Computed values

PBEsol run on Si: silicon with 1 C and 1 P added, and 3 Si removed, in charge state +1, structure 2cea30 finished: total energy change from the initial state = 0.37 eV
PBEsol run on HfO2: the (−111) surface of monoclinic HfO2 with 1 N and 3 H added, and 2 O removed, structure 9247f9 finished: total energy change from the initial state = -1.34 eV
PBEsol run on Al2O3: α-Al2O3 with 2 N added and 1 O removed, in charge state −2, structure 089fb3 finished: total energy change from the initial state = -1.59 eV
PBEsol run on C: diamond with 1 S, 2 Si and 1 H added, and 3 C removed, in charge state −1, structure ba7e73 finished: total energy change from the initial state = -7.01 eV
PBEsol run on AlN: AlN with 1 Ge, 1 O and 1 H added, and 1 Al and 2 N removed, structure ae5b60 finished: total energy change from the initial state = -0.95 eV
PBEsol run on Ge: the Ge(001) surface with 3 O and 1 P added, structure e036f2 finished: total energy change from the initial state = 0.43 eV
PBEsol run on SiO2: α-quartz with 1 B and 2 N added, and 1 O and 1 Si removed, structure 080148 finished: total energy change from the initial state = -1.61 eV
PBEsol run on GaN: GaN with 2 Ga and 1 Mg added, in charge state +2, structure a20384 finished: total energy change from the initial state = 1.00 eV
PBEsol run on Ru: the Ru(0001) surface with 3 N and 3 H added, and 1 Ru removed, structure 618635 finished: total energy change from the initial state = -0.26 eV
PBEsol run on SiC: 4H-SiC with 2 Al, 1 C and 1 N added, and 2 Si removed, in charge state −2, structure 7d1283 finished: total energy change from the initial state = -0.60 eV
r2SCAN run on BN: monolayer hexagonal BN with 1 O added, and 2 B and 1 N removed, structure 0bafca finished: total energy change from the initial state = -1.07 eV
PBEsol run on MgO: MgO with 3 N added, in charge state +1, structure b04638 finished: total energy change from the initial state = -4.43 eV